DFT results

zinc-blende Si0.5Ge0.5, fluorine at an interstitial site, an ordered alloy, charge 0, spin 1/2, about Cs symmetry by DD-PBE0 on HSE06 geometries (remark: this charge is never the stable one) -> total spin population on the F atoms 0.03 electrons, total spin population on the Ge atoms 0.56 electrons, total spin population on the Si atoms 0.41 electrons
alpha-quartz O2Si in P3_221, no. 154, fluorine at an interstitial site paired with hydrogen at an interstitial site, charge +1, spin 1/2, about C1 symmetry by r²SCAN on HSE06 geometries (remark: HSE06, which gave the structure, may spread the hole too far) -> total spin population on the F atoms 0.15 electrons, total spin population on the H atoms 0.00 electrons, total spin population on the O atoms 0.87 electrons, total spin population on the Si atoms -0.02 electrons
monoclinic HfO2 in P21/c, F on O's site next to interstitial H, charge +1, spin 1/2, on the O site with 3 Hf at a mean 2.08 Å, about C1 symmetry by HSE06 (remark: this charge is never the stable one) -> total spin population on the F atoms 0.00 electrons, total spin population on the H atoms 0.01 electrons, total spin population on the Hf atoms 0.63 electrons, total spin population on the O atoms 0.36 electrons
GaInO4Zn in P2/m, no. 10, silicon-for-gallium substitution paired with fluorine at an interstitial site, Ga and Zn ordered in rows, charge +1, spin 1/2, about C1 symmetry by r²SCAN on HSE06 geometries (remark: a lower, rearranged state exists) -> total spin population on the F atoms 0.04 electrons, total spin population on the Ga atoms -0.01 electrons, total spin population on the In atoms 0.00 electrons, total spin population on the O atoms 0.95 electrons, total spin population on the Si atoms 0.00 electrons, total spin population on the Zn atoms 0.02 electrons
wurtzite GaN in P6_3mc, no. 186, gallium-site vacancy paired with fluorine at an interstitial site, charge +1, spin 3/2, about C3v symmetry by HSE06 (remark: a state with opposed spins is lower; the ground state is unsure) -> total spin population on the F atoms 0.07 electrons, total spin population on the Ga atoms -0.02 electrons, total spin population on the N atoms 2.96 electrons
monoclinic O2Zr, fluorine at an interstitial site paired with hydrogen at an interstitial site, charge +1, spin 1/2, about C1 symmetry by r²SCAN on HSE06 geometries -> total spin population on the F atoms 0.08 electrons, total spin population on the H atoms 0.00 electrons, total spin population on the O atoms 0.94 electrons, total spin population on the Zr atoms -0.02 electrons